DFT results

Cs₂Ag₃CeF₁₂ (cesium silver cerium fluoride) (C2, #5); r2SCAN meta-GGA; spacing between the uppermost valence band and the next one of like spin: 0.04 eV
TlMnFeCl₅ (thallium manganese iron chloride) (P1̄, #2); r2SCAN+U+rVV10; spacing between the uppermost valence band and the next one of like spin: 0.08 eV
Ba₄Re₂O₁₂B (Cm, #8); r2SCAN meta-GGA; spacing between the uppermost valence band and the next one of like spin: 1.95 eV
beta-cobalt pyroarsenate (C2/m, #12); r2SCAN+U; spacing between the uppermost valence band and the next one of like spin: 0.00 eV
Ni₂SeO₃F₂ (Pnma, #62); r2SCAN+U; spacing between the uppermost valence band and the next one of like spin: 0.00 eV
Cs₃FeO₄ (cesium iron oxide) (Imm2, #44); r2SCAN+U; spacing between the uppermost valence band and the next one of like spin: 0.89 eV
SrMn₂P₄O₁₄ (P1̄, #2); r2SCAN+U; spacing between the uppermost valence band and the next one of like spin: 0.12 eV
In₃CrS₆ (indium chromium sulfide) (R3, #146); r2SCAN meta-GGA; spacing between the uppermost valence band and the next one of like spin: 0.01 eV
BiIn₂IrO₈ (bismuth indium iridium oxide) (Cmmm, #65); r2SCAN meta-GGA; spacing between the uppermost valence band and the next one of like spin: 0.23 eV
ferric molybdate (P1̄, #2); r2SCAN+U; spacing between the uppermost valence band and the next one of like spin: 0.05 eV
MnPb₄Sb₃O₁₃ (Cm, #8); r2SCAN+U; spacing between the uppermost valence band and the next one of like spin: 0.58 eV
PuRuF₆ (plutonium ruthenium fluoride) (P1̄, #2); r2SCAN meta-GGA; spacing between the uppermost valence band and the next one of like spin: 0.14 eV
K₂AuU₂Se₆ (potassium gold uranium selenide) (C2/m, #12); r2SCAN+rVV10; spacing between the uppermost valence band and the next one of like spin: 0.28 eV
KCdPuCl6 (P-31c); r2SCAN+rVV10; spacing between the uppermost valence band and the next one of like spin: 0.00 eV; energy offset to the valence-band maximum of the other spin channel: 2.44 eV
NiMnV₂O₇ (nickel manganese vanadium oxide) (C2, #5); r2SCAN+U; spacing between the uppermost valence band and the next one of like spin: 0.56 eV
GdCd₄O₁₀B₃ (Cm, #8); r2SCAN meta-GGA; spacing between the uppermost valence band and the next one of like spin: 0.06 eV